DFT results

Q: What does PBEsol give for Si: the Si(001) surface with 2 B, 1 P and 2 H added, and 2 Si removed, structure 1fcf0a?
A: The energy from the start is -3.02 eV.

Q: What does PBEsol give for SiC: 4H-SiC with 3 H added and 1 Si removed, in charge state +1, structure 4d635a?
A: The energy from the start is -2.53 eV.

Q: What does PBEsol give for HfO2: the (−111) surface of monoclinic HfO2 with 3 F, 1 O and 2 H added, structure 5a9b9e?
A: The energy from the start is -4.12 eV.

Task: estimate the PBEsol result for Ge: germanium with 1 As added and 2 Ge removed, in charge state +1, structure f0e230.
Answer: energy from the start 0.00 eV